First-principles data

| crystal | symmetry | case | theory | density of states within about 0.2 eV of the Fermi level [states/eV per atom] |
|---|---|---|---|---|
| V4Mo5 | C2/m | (110) surface, 7.4 Å film | r2SCAN meta-GGA | 0.905 |